First-principles data

According to r2SCAN, an Ir_{Hf} center in monoclinic hafnium dioxide in P21/c, no. 14 (lowest-energy configuration for each charge state) (remark: the supercell may bias an open shell's anisotropy; not checked against measurements) has a lowest eigenvalue of the elastic dipole tensor in charge state 0 (positive for lattice expansion) of -7.8 eV, an intermediate eigenvalue of the elastic dipole tensor in charge state 0 (positive for lattice expansion) of -0.8 eV and a highest principal component of the elastic dipole tensor, P_max (charge state 0, positive for expansion of the host) of 1.6 eV.

According to r2SCAN, the (H_{i} + H_{i}) complex in 4H-carborundum (lowest-energy configuration for each charge state) (remark: the pair may not be bound; not checked against measurements) has a lowest principal value of the elastic dipole tensor for q = +2, E_F = E_VBM (positive = expansive) of 3.0 eV, a second-largest principal value of the elastic dipole tensor P_ij at q = +2 with the Fermi level at the valence band edge (positive sign for expansion) of 12.3 eV and a highest elastic dipole principal value for the defect with charge +2, Fermi level at the top of the valence band (expansion positive) of 12.8 eV.

At the DD-r2SCAN level, Sn on Si's site next to interstitial C in diamond cubic Si in Fd-3m (in its lowest form at each charge) shows a lowest principal value of the elastic dipole tensor for q = -1, E_F = E_VBM (positive = expansive) of 1.5 eV, a second-largest principal value of the elastic dipole tensor P_ij at q = -1 with the Fermi level at the valence band edge (positive sign for expansion) of 9.6 eV and a highest elastic dipole principal value for the defect with charge -1, Fermi level at the top of the valence band (expansion positive) of 22.6 eV.

According to r2SCAN, the (Zn_{Al} + V_{N}) complex in wurtzite aluminium nitride in P63mc, no. 186 (lowest-energy configuration for each charge state) (remark: not checked against measurements) has a lowest principal value of the elastic dipole tensor for q = +2, E_F = E_VBM (positive = expansive) of 6.7 eV, a second-largest principal value of the elastic dipole tensor P_ij at q = +2 with the Fermi level at the valence band edge (positive sign for expansion) of 9.1 eV and a highest elastic dipole principal value for the defect with charge +2, Fermi level at the top of the valence band (expansion positive) of 22.7 eV.